Computed values

formula	symmetry	case	theory	remark	result	measured
Zr2InGa2	P4/mbm	neutral Zr interstitial, 30-atom cell	r²SCAN	-	density of states within about 0.4 eV of the Fermi level 0.491 states/eV per atom	-
Fe2Si (diiron silicide)	P-3m1	Sn dopant on a Fe site (next to 2 Fe and 6 Si), 1 in 24	PBEsol+DMFT	-	largest lasting moment of a d shell in the paramagnet 2.302 μB; largest instantaneous moment of a d shell 2.573 μB	-
1T-tin diselenide	-	Co dopant on a Sn site, 1 in 9	r²SCAN0	doubtful	theoretical widest gap near the Fermi level 1.110 eV; theoretical gap between filled and empty levels 1.110 eV; net spin moment of the cell 1 μB	undoped SnSe2 (trigonal, P-3m1): band gap = 0.97 eV (indirect)
(010) Y3Co2Sn3 surface	C2/m	4.3 Å film	r²SCAN	-	mean distance to the nearest neighbour 2.634 Å; distance between the film's outermost nuclei 3.145 Å; shortest distance between two atoms 2.489 Å	-
SrCoSeO6	P312	-	MACE-MPA-0 (machine-learned potential)	-	volume 12.7 Å³/atom	-
CSiO4	P21	-	HSE	-	theoretical widest gap near the Fermi level 8.517 eV; theoretical gap between filled and empty levels 8.517 eV	-
GaAl5As4Sb2	P2	Sn substituting for Al (site 1 of 3), 1 in 10	r²SCAN	-	substitution energy 1.62 eV	-
Rb2AgBiCl6 (rubidium silver bismuth chloride)	I4/m	(100) face, 11.0 Å film	HSE	-	ionization energy 6.62 eV	-
beta-As2Te3	R-3m	Bi substituting for As, 1 in 14	r²SCAN+D3(BJ)	-	substitution energy -0.52 eV	-
RbVN2	Fd-3m	neutral N-site vacancy, 32-atom cell	PBE0	-	theoretical gap between filled and empty levels 0.000 eV	-
HfCrAlC	P-6m2	Zn dopant on an Al site (next to 6 Al and 6 Cr), 1 in 8	r²SCAN	-	density of states within about 0.4 eV of the Fermi level 0.385 states/eV per atom; spin polarisation near the Fermi level 11.48 %; net spin moment of the cell 14.89 μB; largest spin moment on one atom 2.009 μB	-
Sc2NiAl	-	(110) film, about 9 Å thick, with Ga for the outermost Al	GGA-PBEsol	-	mean distance to the nearest neighbour 2.623 Å; height between the outermost atoms 6.903 Å; distance from a replaced site to the nearest atom of the rest of the film 2.864 Å	-
Ba2LaTaO6	R-3	Pd dopant on a Ta site, 1 in 4	optB88-vdW	-	net spin moment of the cell 1 μB; largest spin moment on one atom 0.272 μB	-
NbVMo2	Fm-3m	neutral Nb vacancy, 32-atom cell	MS1	-	density of states within about 0.4 eV of the Fermi level 0.785 states/eV per atom	-
SbP5	Cm	neutral P vacancy (site 2 of 5), 60-atom cell	HSE06+D3(BJ)	doubtful	theoretical widest gap near the Fermi level 0.267 eV; theoretical gap between filled and empty levels 0.000 eV	-
WO3 (tungsten trioxide)	P212121	F dopant on an O site (site 3 of 3), 1 in 24	HSE	doubtful	substitution energy -0.98 eV	-
(100) K2PtH4 surface	P42/mnm	5.6 Å film	GGA-PBEsol	-	ionization energy 4.84 eV	-
Hf3TiSe8	P1	-	SevenNet-l3i5+D3(BJ) (machine-learned potential)	-	shear modulus (Hill average) 27.42 GPa; Young's modulus (Hill average) 72.39 GPa; highest zone-centre vibration of the computed cell 257.6 cm⁻¹; energy of mixing from HfSe2 and TiSe2 in the Pca21 structure 6.781 meV/atom; Poisson's ratio (Hill average) 0.320; longitudinal speed of sound in a polycrystal 3.637 km/s	-
Zr4P3S	R-3m	neutral P vacancy (site 2 of 2), 32-atom cell, from the pure elements	MACE-MPA-0 (machine-learned potential)	-	formation energy 2.69 eV	-
In5GaTeSe5	P3m1	neutral Ga-on-In antisite (site 4 of 5), 36-atom cell	HSE06+D3(BJ)	-	theoretical widest gap near the Fermi level 0.897 eV; theoretical gap between filled and empty levels 0.897 eV	-
Ga3AlP3As	Pm	neutral Ga-on-P antisite defect (next to 2 Al and 2 Ga), 32-atom cell	r²SCAN	-	mean outward shift of the defect site's first shell of neighbours 0.081 Å; largest shift of a host atom 0.214 Å	-
LaAg2Zn	R-3m	(11-20) surface, 9.1 Å film	HSE	-	theoretical band gap 0.00 eV	-
(010) Ga2SSeTe surface	Cc	13.7 Å film	DFT-LDA	-	ionization energy 5.38 eV	-
PtTeCl2	P-1	-	r²SCAN+rVV10	-	mean electron effective mass 0.58 m_e	-
MgZn2S2Se	Imm2	-	r²SCAN+rVV10	-	theoretical widest gap near the Fermi level 2.676 eV; theoretical gap between filled and empty levels 2.676 eV	-
ZnIrF6	R-3	neutral interstitial Cu atom, 32-atom cell	r²SCAN+D3(BJ)-ATM	-	net spin moment of the cell 3 μB; largest spin moment on one atom 0.521 μB	-
Hf2Al2Si2C5	R3m	Cd dopant on an Al site (3-fold site), 1 in 8	r²SCAN	-	density of states within about 0.4 eV of the Fermi level 0.133 states/eV per atom	-
(10-10) Ti2FeAl3 surface	P63/mmc	4.4 Å film	GGA-PBEsol	-	net magnetic moment 0.24 μB/atom	-
(110) Fe2CoPtB2 surface	Fmm2	7.4 Å film	HISS	-	theoretical band gap 0.00 eV	-
Cd2ZnHg3S5Te	P1	-	r²SCAN	-	volume 26.1 Å³/atom	-
Ni6AuZn5	P2/m	neutral Zn vacancy (next to 2 Au, 8 Ni and 2 Zn), 24-atom cell, from the pure elements	SevenNet-l3i5 (machine-learned potential)	-	formation energy 1.82 eV	-
TaV2Si6	C222	neutral vanadium-site vacancy, 36-atom cell, from the pure elements	r²SCAN+SOC	doubtful: it includes the strain energy of another functional's geometry	formation energy 3.48 eV	-